Calculated properties

[rev-vdW-DF2//r2SCAN+rVV10] Si2Cl6 precursor or reactant on an unpassivated monoclinic HfO2(001) surface, coverage 0.95 per nm², reacted: split into Si2Cl4 (on O) and 2 × Cl (on Hf), 2 Si-Cl bonds opened (remark: not checked against measurements; the surface is metastable, as it has a lower form; other products may be lower): adsorption energy of the reacted state relative to the gas-phase molecule (negative if exothermic) = -4.26 eV
[HSE06-D3//r2SCAN+rVV10] SiHCl3 adsorbed on Ge(100)-(2×1), with one OH and one H on each dimer, and every OH on the same side of the row, coverage 0.78 per nm², reacted: split into SiOHCl3 (with OH from the surface, unbound) and H (on Ge), 1 Si-H bond opened (remark: not checked against measurements; other products may be lower): adsorption energy of the reacted state relative to the gas-phase molecule (negative if exothermic) = -1.72 eV
[r2SCAN+rVV10] CO on α-cristobalite SiO2(101) with 4.9 OCH3/nm², coverage 0.61 per nm², reacted: C2H3O (with CH3 from the surface, on O) (remark: not checked against measurements; other products may be lower): adsorption energy of the reacted state relative to the gas-phase molecule (negative if exothermic) = -1.58 eV
[vdW-DF2] Sn(NMe2)4 adsorbed on bare TiN(111), ending in Ti, coverage 1.08 per nm², reacted: split into SnC6H16N3 (on Ti), C2H6N (on Ti) and 2 × H (on Ti), 1 Sn-N and 2 C-H bonds opened (remark: the same calculation in r2SCAN+rVV10 missed its lab check): adsorption energy of the reacted state relative to the gas-phase molecule (negative if exothermic) = -8.93 eV
[HSE06-D3//r2SCAN+rVV10] HfCp(NMe2)3 adsorbed on bare GaN(10-10), coverage 0.55 per nm², reacted: split into HfC9H17N2 (on Ga and N) and C2H6N (on Ga), 4 Hf-C and 1 Hf-N bonds opened (remark: not checked against measurements; other products may be lower): adsorption energy of the reacted state relative to the gas-phase molecule (negative if exothermic) = -4.18 eV
[ωB97M-V//r2SCAN+rVV10] O3 on clean anatase TiO2(001), coverage 0.78 per nm², reacted: split into O2 (on O and Ti) and O (on O and Ti), 1 O-O bond opened (remark: the real surface's reconstruction is left out; the surface is metastable, as it has a lower form; other products may be lower): adsorption energy of the reacted state relative to the gas-phase molecule (negative if exothermic) = -1.96 eV
[r2SCAN+rVV10] hexafluoroacetylacetone (enol) adsorbed on bare MgO(100), coverage 0.71 per nm², reacted: split into C5HO2F6 (on Mg) and H (on O), 1 O-H bond opened (remark: not checked against measurements; other products may be lower): adsorption energy of the reacted state relative to the gas-phase molecule (negative if exothermic) = -2.21 eV
[ωB97M-V//r2SCAN+rVV10] ClF3 on 2×1-reconstructed Si0.5Ge0.5(100) with both atoms of each dimer capped by one Cl, coverage 0.82 per nm², reacted: split into Cl (on Si) and 3 × F (on Si), 3 Cl-F bonds opened (remark: not checked against measurements; one random arrangement of the alloy; other products may be lower): adsorption energy of the reacted state relative to the gas-phase molecule (negative if exothermic) = -11.30 eV
[ωB97M-V//r2SCAN+rVV10] HCOOH on bare hex-La2O3(0001), coverage 0.83 per nm², reacted: split into CHO2 (on La) and H (on O), 1 O-H bond opened (remark: other products may be lower): adsorption energy of the reacted state relative to the gas-phase molecule (negative if exothermic) = -1.96 eV
[r2SCAN+rVV10] BCl3 on GaAs(110) with full OH coverage of the top Ga atoms and full H coverage of the top As atoms (one per atom), coverage 0.74 per nm², reacted: split into BOHCl2 (with OH from the surface, unbound) and Cl (on Ga), 1 B-Cl bond opened (remark: not checked against measurements; the surface is metastable, as it has a lower form; other products may be lower): adsorption energy of the reacted state relative to the gas-phase molecule (negative if exothermic) = -2.28 eV
[HSE06-D3//r2SCAN+rVV10] CF2 on hydroxylated α-Al2O3(0001) (5.1 terminal OH, 5.1 bridging OH per nm²), coverage 0.73 per nm², reacted: CHF2 (with H from the surface, on O) (remark: not checked against measurements; other products may be lower): adsorption energy of the reacted state relative to the gas-phase molecule (negative if exothermic) = -3.18 eV
[RPBE-D3//r2SCAN+rVV10] SiMe3Cl adsorbed on hydroxylated tetragonal SrTiO3(001), SrO-ended, with 3.3 OH that bridge two Sr and 3.3 lattice OH per nm², coverage 0.83 per nm², reacted: split into SiC3H9 (on O) and Cl (on Sr), 1 Si-Cl bond opened (remark: not checked against measurements; the real surface's reconstruction is left out; the surface is metastable, as it has a lower form; other products may be lower): adsorption energy of the reacted state relative to the gas-phase molecule (negative if exothermic) = -2.27 eV
[HSE06-D3//r2SCAN+rVV10] EtOH adsorbed on bare diamond(100), with symmetric dimers (2×1), coverage 0.99 per nm², reacted: split into C2H5O (on C) and H (on C), 1 O-H bond opened (remark: the same calculation in r2SCAN+rVV10 missed its lab check; other products may be lower): adsorption energy of the reacted state relative to the gas-phase molecule (negative if exothermic) = -3.56 eV
[ωB97M-V//r2SCAN+rVV10] SiH3(NMe2) adsorbed on AlN(0001), with OH on three in four of the top Al atoms and H2O on the rest, coverage 1.00 per nm², reacted: SiC2H10N (with H from the surface, unbound) (remark: not checked against measurements; the slab has an unscreened polarization field; the surface is metastable, as it has a lower form; other products may be lower): adsorption energy of the reacted state relative to the gas-phase molecule (negative if exothermic) = -0.66 eV
[r2SCAN+rVV10] acetylacetone (enol) adsorbed on bare β-Si3N4(10-10), coverage 0.76 per nm², reacted: split into C5H7O2 (on Si) and H (on N), 1 O-H bond opened (remark: not checked against measurements; other products may be lower): adsorption energy of the reacted state relative to the gas-phase molecule (negative if exothermic) = -5.93 eV
[RPBE-D3//r2SCAN+rVV10] SiBr4 precursor or reactant on an unpassivated monoclinic ZrO2(-111) surface, coverage 0.75 per nm², reacted: split into SiBr3 (on O and Zr) and Br (on Zr), 1 Br-Si bond opened (remark: not checked against measurements; other products may be lower): adsorption energy of the reacted state relative to the gas-phase molecule (negative if exothermic) = -2.48 eV